Crystal & Case & Theory & Remark & Chain tilt θ$_t$ away from the perpendicular to the surface [°] \\
\hline
bare (110)-oriented tantalum surface & ordered monolayer of the carboxylic acid C13H23F3O2 (R-COOH → RCOO* + ½ H2, R = 12,12,12-trifluorododecyl), molecules packed at 4.35 per nm², 1 to a cell & rev-vdW-DF2 & this kind of calculation missed its lab check; such tilts were far too large; a carboxylate has bent over, and binds through its carbon too & 37 \\
bare Pd(111) & ordered monolayer of the amine C18H39N (R-NH2 → RNH2*, R = octadecyl), 5.09 molecules per nm², 1 per cell & rev-vdW-DF2 & this kind of calculation missed its lab check; r2SCAN+rVV10's magnetism here may be an artefact; such tilts were far too large & 32 \\
bare WC(0001), ending in W & ordered monolayer of the amine C10H6F17N (R-NH2 → RNH2*, R = 1H,1H,2H,2H-perfluorodecyl), molecules packed at 2.73 per nm², 1 to a cell & rev-vdW-DF2 & this kind of calculation missed its lab check; such tilts were far too large & 50 \\
unpassivated (110) face of rutile-structured TiO$_2$ & ordered monolayer of the carboxylic acid C13H26O2 (R-COOH → RCOO* + H*, R = dodecyl, H* on a surface anion), molecules packed at 2.61 per nm², 1 to a cell & rev-vdW-DF2 & this kind of calculation missed its lab check; sensitive to the slab's thickness; such tilts were far too large & 63 \\
bare m-WO$_3$(001) surface & ordered monolayer of the carboxylic acid C7HF5O2 (R-COOH → RCOO* + H*, R = pentafluorophenyl, H* on a surface anion), molecules packed at 1.84 per nm², 1 to a cell & rev-vdW-DF2 & this kind of calculation missed its lab check; such tilts were far too large; protons moved, so the layer isn't quite the equation's product & 54 \\
bare Al(111) & ordered monolayer of the amine C10H6F17N (R-NH2 → RNH2*, R = 1H,1H,2H,2H-perfluorodecyl), 2.9 molecules per nm², 1 per cell & rev-vdW-DF2 & this kind of calculation missed its lab check; such tilts were far too large & 49 \\
bare (111)-oriented nickel surface & ordered monolayer of the phosphonic acid C18H39O3P (R-PO(OH)2 → RPO3* + H2, R = octadecyl), molecules packed at 3.21 per nm², 1 to a cell & rev-vdW-DF2 & this kind of calculation missed its lab check; such tilts were far too large & 56 \\
bare m-HfO$_2$($\bar{1}$11) surface & ordered monolayer of the carboxylic acid C7H5F9O2 (R-COOH → RCOO* + H*, R = 1H,1H,2H,2H-perfluorohexyl, H* on a surface anion), molecules packed at 2.29 per nm², 1 to a cell & rev-vdW-DF2 & this kind of calculation missed its lab check; such tilts were far too large & 62 \\
unmodified GaN (10$\bar{1}$0) surface & ordered monolayer of the alcohol C10H5F17O (R-OH → RO* + H*, R = 1H,1H,2H,2H-perfluorodecyl, H* on a surface anion), molecules packed at 3.04 per nm², 1 to a cell & rev-vdW-DF2 & this kind of calculation missed its lab check; such tilts were far too large & 42 \\
bare Ag(111) & ordered monolayer of the phosphonic acid C6H7O3P (R-PO(OH)2 → RPO3* + H2, R = phenyl), 3.47 molecules per nm², 1 per cell & rev-vdW-DF2 & this kind of calculation missed its lab check; such tilts were far too large & 5 \\
bare (111)-oriented iridium surface & ordered monolayer of the carboxylic acid C12H24O2 (R-COOH → RCOO* + ½ H2, R = undecyl), molecules packed at 3.93 per nm², 1 to a cell & rev-vdW-DF2 & this kind of calculation missed its lab check; such tilts were far too large & 48 \\
bare (0001)-oriented titanium surface & ordered monolayer of the thiol C18H38S (R-SH → RS* + ½ H2, R = octadecyl), molecules packed at 4.49 per nm², 1 to a cell & rev-vdW-DF2 & this kind of calculation missed its lab check; r2SCAN+rVV10's magnetism here may be an artefact; such tilts were far too large; without spin, though the layer may be magnetic & 40 \\
bare (100)-oriented copper surface & ordered monolayer of the alkyne C12H5F17 (R-C≡CH → RCC* + ½ H2, R = 1H,1H,2H,2H-perfluorodecyl), molecules packed at 3.16 per nm², 1 to a cell & rev-vdW-DF2 & this kind of calculation missed its lab check; such tilts were far too large & 43 \\